{"formula": "interstitially dissolved P in the subsurface region of NiAl(110) terminated by Al and Ni", "case": "areal phosphorus concentration 1.4 nm⁻², lowest-energy configuration with the atom 2.15–4.3 Å below the surface", "xc": "r²SCAN+rVV10 on rescaled rev-vdW-DF2 geometries", "remark": "the same calculation in rev-vdW-DF2 missed its lab check on pure metals; a host atom moved far off its site; metastable, as a structure with a displaced host atom lies lower", "formation energy of absorbed P from gas-phase PH3 with 3/2 H2(g) as by-product (negative means exothermic) [eV]": 3.28, "energy relative to the adsorbed state P* [eV]": 4.28}
{"formula": "subsurface interstitial B under the Ni/Si-terminated NiSi(010) surface", "case": "axes b < a < c, 1.7 B atoms/nm², most stable site up to 2.15 Å deep", "xc": "BEEF-vdW on rescaled rev-vdW-DF2 geometries", "remark": "the same calculation in rev-vdW-DF2 missed its lab check on pure metals; a host atom moved far off its site; metastable, as a structure with a displaced host atom lies over 1 eV lower", "formation energy of absorbed B from gas-phase BH3 with 3/2 H2(g) as by-product (negative means exothermic) [eV]": 0.42, "energy relative to the adsorbed state B* [eV]": 0.69}
{"formula": "subsurface interstitial H under the ferromagnetic Co(0001) surface", "case": "2.1 H atoms/nm², most stable site 2.15 to 4.3 Å deep", "xc": "rev-vdW-DF2", "ΔE_abs for ½ H2(g) → H(abs) (exothermic negative) [eV]": 0.11}
{"formula": "interstitially dissolved subsurface S in TiN(100)", "case": "areal sulfur concentration 1.4 nm⁻², lowest-energy configuration with the atom 2.15–4.3 Å below the surface", "xc": "BEEF-vdW on rescaled rev-vdW-DF2 geometries", "remark": "the same calculation in rev-vdW-DF2 missed its lab check on pure metals; a host atom moved far off its site; metastable, as a structure with a displaced host atom lies over 1 eV lower", "E_abs (S reference: H2S(g) − H2(g), exothermic if < 0) [eV]": 8.63, "energy relative to the adsorbed state S* [eV]": 9.29}